Calculations on the reaction Ni(CH2CHCH2)(Cp)* → Ni(CH2CHCH)(Cp)* + H* on Ni-terminated δ-Ni2Si(100) (axes b < a < c) with rev-vdW-DF2 (remark: this method puts whole depositions too far uphill) yield a reaction energy with each species adsorbed separately of 0.17 eV.